Computed values

crystal	symmetry	case	method	remark	result
YPd2Sn	Fm-3m, cubic	P = 10 GPa	PBEsol	without LO-TO splitting	highest zone-center phonon 197 cm⁻¹
InCrO2	R-3m, rhombohedral	ε_biax = +1.5% in the (11-20) plane	MACE-MPA-0 (machine-learned potential)	without LO-TO splitting	highest zone-center phonon 552 cm⁻¹
CaIn2SnO6	R3	-	LDA	-	calculated smallest direct gap 1.845 eV
CrRh2Sn	I4/mmm, tetragonal	uniaxial [110] strain of -1%	HSE03	-	density of states within about 0.4 eV of the Fermi level 0.353 states/eV per atom; largest spin moment on one atom 3.491 μB; energy relative to the unstrained cell 1.157 meV/atom; uniaxial stress, positive in tension -2.592 GPa